Calculated properties

compound	symmetry	case	functional	result
hcp Sc	-	-	optB88-vdW	average DOS within approximately ±0.4 eV of the Fermi level 1.789 states/eV per atom
Zr₃Co₄Ge₄	Immm, No. 71	ε_biax = -0.8% in the (001) plane	r²SCAN	average DOS within approximately ±0.4 eV of the Fermi level 0.664 states/eV per atom; strain-induced change in total energy 2.033 meV/atom; average in-plane normal stress (+ tensile, − compressive) -2.916 GPa
Pd₃Cu₂AuIn₆	R-3, No. 148	-	r²SCAN	average DOS within approximately ±0.4 eV of the Fermi level 0.405 states/eV per atom; Γ-point frequency of the computational cell's topmost phonon branch 211.9 cm-1; E_mix (ref. PdAuIn₂ and PdCuIn₂, both P-3m1) 8.219 meV/atom
Nb₁₀CoRh	C2/m, No. 12	-	r²SCAN	average DOS within approximately ±0.4 eV of the Fermi level 0.889 states/eV per atom; Γ-point frequency of the computational cell's topmost phonon branch 249.5 cm-1
ordered Mg₀.₅Cd₀.₅B₂	Pmmm, No. 47	-	DFT-LDA	average DOS within approximately ±0.4 eV of the Fermi level 0.216 states/eV per atom
SnSi₄C	Cm, No. 8	-	HSE12s	average DOS within approximately ±0.4 eV of the Fermi level 0.163 states/eV per atom
CdMgSn	P4/nmm, No. 129	-	r2SCAN+rVV10	average DOS within approximately ±0.4 eV of the Fermi level 0.354 states/eV per atom; Γ-point frequency of the computational cell's topmost phonon branch 248.4 cm-1
La₂PdSn	P4/mmm, No. 123	-	LDA (VWN)	average DOS within approximately ±0.4 eV of the Fermi level 0.897 states/eV per atom
TaNi₂Al	Immm, No. 71	-	optB86b-vdW	average DOS within approximately ±0.4 eV of the Fermi level 0.614 states/eV per atom
VTaNbC₃	P-3m1, No. 164	-	HSE	average DOS within approximately ±0.4 eV of the Fermi level 0.314 states/eV per atom; polycrystalline shear modulus in the Voigt-Reuss-Hill approximation 234.3 GPa; Hill Young's modulus EH 570.1 GPa; C11 631.5 GPa; C12 180.0 GPa; C13 197.7 GPa
Hf3ZrRh2	P4mm	-	GGA-PBEsol	average DOS within approximately ±0.4 eV of the Fermi level 0.783 states/eV per atom
Ni4Au	C2/m	-	r2SCAN+rVV10	average DOS within approximately ±0.4 eV of the Fermi level 1.094 states/eV per atom; spin polarisation of the electronic states near the Fermi level -72.56 %; highest spin magnetic moment among all atomic sites 0.835 μ_B
Pd₂AuSn₂	C2/m, No. 12	-	rev-vdW-DF2	average DOS within approximately ±0.4 eV of the Fermi level 0.307 states/eV per atom
FeCu3	P4/mmm	-	LDA (VWN)	average DOS within approximately ±0.4 eV of the Fermi level 1.077 states/eV per atom; highest spin magnetic moment among all atomic sites 2.610 μ_B
YSi	P2₁/m, No. 11	-	HSE	average DOS within approximately ±0.4 eV of the Fermi level 0.413 states/eV per atom
TiZr3SSe7	P3m1	-	DFT-LDA	average DOS within approximately ±0.4 eV of the Fermi level 0.235 states/eV per atom
Cu₂GeSeTe₂	Cmc2₁, No. 36	-	GGA-PBEsol	average DOS within approximately ±0.4 eV of the Fermi level 0.310 states/eV per atom; polycrystalline shear modulus in the Voigt-Reuss-Hill approximation 22.61 GPa; Hill Young's modulus EH 60.36 GPa; Γ-point frequency of the computational cell's topmost phonon branch 225.2 cm-1; VRH Poisson's ratio 0.335; longitudinal sound velocity vl (polycrystalline) 3.885 km/s
Cu₂ZrTe₃	C2/m, No. 12	P = 8 GPa	HSEsol	average DOS within approximately ±0.4 eV of the Fermi level 0.070 states/eV per atom
RhSi2	Fm-3m	-	MS-B86bl	average DOS within approximately ±0.4 eV of the Fermi level 0.323 states/eV per atom
Ag2Au2Al	C2/m	-	vdW-DF-cx	average DOS within approximately ±0.4 eV of the Fermi level 0.264 states/eV per atom
RuO₂	Pnnm, No. 58	at the lattice parameters of RuN₂	r2SCAN+rVV10	average DOS within approximately ±0.4 eV of the Fermi level 0.608 states/eV per atom
Hf₈Rh₂AgAu	I4/mmm, No. 139	-	HISS	average DOS within approximately ±0.4 eV of the Fermi level 0.409 states/eV per atom
V₃Te₄	P6₃/m, No. 176	-	HSE	average DOS within approximately ±0.4 eV of the Fermi level 0.264 states/eV per atom
VW₂NbSi₈	P4/mmm, No. 123	-	BEEF-vdW	average DOS within approximately ±0.4 eV of the Fermi level 0.278 states/eV per atom
Ag₃In₃TeSe₅	Cm, No. 8	-	GGA-PBEsol	average DOS within approximately ±0.4 eV of the Fermi level 0.359 states/eV per atom; polycrystalline shear modulus in the Voigt-Reuss-Hill approximation 23.16 GPa; Hill Young's modulus EH 62.41 GPa; Γ-point frequency of the computational cell's topmost phonon branch 162.6 cm-1; E_mix (ref. AgInSe₂ and AgInTe₂, both R-3m) 6.145 meV/atom; VRH Poisson's ratio 0.348
Ta₆CN₅	P-31m, No. 162	-	vdW-DF-cx	average DOS within approximately ±0.4 eV of the Fermi level 0.263 states/eV per atom
ordered Mo₀.₅W₁.₅IrNi	Fmm2, No. 42	-	r²SCAN	average DOS within approximately ±0.4 eV of the Fermi level 0.658 states/eV per atom; Γ-point frequency of the computational cell's topmost phonon branch 241.0 cm-1; E_mix (ref. Mo₂IrNi and W₂IrNi, both Pmmm) -1.772 meV/atom
ordered MgHf₀.₅Zr₁.₅In₃	I4mm, No. 107	P = 3 GPa	GGA-PBEsol	average DOS within approximately ±0.4 eV of the Fermi level 0.537 states/eV per atom
Fe₃Ni₃Zn₂C₂	Fmmm, No. 69	-	WC	average DOS within approximately ±0.4 eV of the Fermi level 0.819 states/eV per atom; spin polarisation of the electronic states near the Fermi level -20.38 %; highest spin magnetic moment among all atomic sites 1.846 μ_B
Pb₃GeO₈	P-4m2, No. 115	-	r²SCAN	average DOS within approximately ±0.4 eV of the Fermi level 0.092 states/eV per atom
Ta₁₀AgAu	C2/m, No. 12	-	GGA-PBEsol	average DOS within approximately ±0.4 eV of the Fermi level 0.940 states/eV per atom
ZrTi₂Nb₆	Fmmm, No. 69	-	rev-vdW-DF2	average DOS within approximately ±0.4 eV of the Fermi level 1.512 states/eV per atom